DFT results

At the r2SCAN+rVV10 level, the etch step (*O)3Si(NH2) + HCl(g) → (*O)3SiCl + NH3(g) (HCl replacing NH2) on α-cristobalite SiO₂(101) at 4.9 NH₂/nm² (simulation box with 1.63 nm² in-plane area) (remark: a proton is already shared or passed in the adsorbed state; the saddle covers only a later part of the step; the surface is metastable, as it has a lower form) shows a zero-point correction to the activation barrier (from the adsorbed state) of 0.03 eV.